Simulation summary

| compound | system | method | remark | band position (harmonic approximation) [cm^-1] | harmonic freq. (deuterated, H → D) [cm^-1] |
|---|---|---|---|---|---|
| α-cristobalite SiO2(101) with 4.9 single silanols per nm² | band of the Si-O stretch of OH bonded to Hf and Si (one mode per cell) at the reacting site after the step Hf-O-H* + SiH3(NiPr2) → Hf-O-SiH3* + HNiPr2 (earlier: HfCl4 binds at O-H and loses Cl as HCl, then H2O replaces the grafted group's Cl with OH, releasing HCl (three times)), 1.6 nm² cell | r2SCAN+rVV10 | such values missed their lab check in r2SCAN+rVV10; the product may have lower forms | 852 | 858 |